First-principles data

formula, case, theory, equilibrium length of the newly formed Cl-Al bond in the optimized product structure [Å]
α-AlF3(01-12) decorated with a single added AlF3 unit, "ligand transfer F* + SOCl2 → Cl* + SOFCl, which hands Cl to the added Al atom (originally bonded to 5 F), in-plane supercell area: 1.92 nm2", r2SCAN+rVV10, 2.34